DFT results

SrLaCrO4 (I4mm), at 600 K / r2SCAN+U / frequency below which heat is carried (50%) 68 cm-1 / frequency below which heat is carried (90%) 377 cm-1
Ba2YScS5 (#36), T = 600 K / r2SCAN+rVV10 / median free path (heat carriers) 14 nm / median speed (heat carriers) 2.3 km/s / median lifetime (heat carriers) 5.9 ps